Task: estimate the DFT (r2SCAN) result for an interstitial carbon atom (C_i) in TaB2 (P6/mmm) (preferred site, C with 2 neighboring B, host B displaced from regular lattice positions) (remark: the real crystal is probably full of vacancies, unlike this ideal one).
Answer: d_min(C-B) 1.42 angstrom and d(C–V_B) with the vacancy at the nearest ideal B site 0.89 angstrom